DFT results

We ran hybrid DFT (HSE06) on scheelite-type VLuO$_{4}$ (-2.4% (110) biaxial strain) and found that its theoretical E$_{g}$ (direct) is 3.986 eV. Measurements on unstrained VLuO4 (I41/amd) find a band gap of 3.8 eV (single crystal). When AgGaSeSO8 [Cm] is calculated with DFT-PBEsol, the 50th-percentile optical transition energy is 9.071 eV. We ran DFT-PBEsol on NaBiS$_{2}$ (sodium bismuth sulfide) [P4/mmm] and found that its relative energy vs. the R$\bar{3}$m polymorph is 88.49 meV/atom. We ran DFT (r2SCAN) on SnZr$_{2}$S$_{4}$Te$_{2}$ [Cm] and found that its D(E) averaged from about 0.2 eV below to about 0.2 eV above E$_{F}$ is 0.196 states/eV per atom. When COSe [R3m] (external pressure of 4 GPa) is calculated with HISS, the theoretical VBM–CBM gap is 4.8 eV. We ran GFN1-xTB (tight binding) on BAl$_{6}$P$_{2}$As$_{5}$ [Imm2] (+1% (001) biaxial strain) and found that its elastic strain energy is 1.268 meV/atom and its half-trace of the in-plane stress tensor (compression negative) is 0.998 GPa. When the Sc-Co-Au-Ga compound Sc$_{4}$CoAu$_{2}$Ga [R$\bar{3}$m] is calculated with PET-OMat-S (machine-learned potential) (remark: without LO-TO splitting), the top zone-centre optical mode is 229 cm^-1. We ran r2SCAN+rVV10 on NiPtO$_{4}$ (nickel platinum oxide) [P$\bar{3}$m1] (under uniaxial strain of -3% in the [0001] direction, other dimensions fixed) and found that its avg. NN distance r$_{NN}$ is 1.956 Å, its shortest Pt–neighbor distance in the first coordination shell is 1.998 Å and its maximum distance from Pt to its first-shell neighbors is 1.999 Å. We ran optB88-vdW on Ti$_{2}$CoNiSi$_{2}$ (titanium cobalt nickel silicide) [R3m] (remark: doubtful: the average over energy may be far from the value at the Fermi level itself, and can even change the other way) and found that its D(E) averaged from about 0.2 eV below to about 0.2 eV above E$_{F}$ is 0.692 states/eV per atom. We ran DFT (r2SCAN) on Hf$_{4}$ZrTi$_{3}$O$_{4}$ (hafnium zirconium titanium oxide) [Cm] (+1.6% (010) biaxial strain) and found that its unit-cell edge length a is 10.26 Å, its b is 6.195 Å, its lattice constant c is 7.493 Å, its theoretical density is 9.648 g/cm3, its avg. NN distance r$_{NN}$ is 2.239 Å and its shortest O–neighbor distance in the first coordination shell is 2.168 Å. When AlB$_{5}$N$_{6}$ [P3m1] (-2.4% (10$\bar{1}$0) biaxial strain) is calculated with PET-MAD-S 1.6 (machine-learned potential), the volume per atom is 6 Å3/atom. We ran DFT (r2SCAN) on the Ta-Co compound Ta$_{2}$Co [I4/mcm] (under uniaxial strain of -0.8% in the [001] direction) and found that its elastic strain energy is 0.905 meV/atom and its axial stress under uniaxial loading (tensile positive) is -2.493 GPa.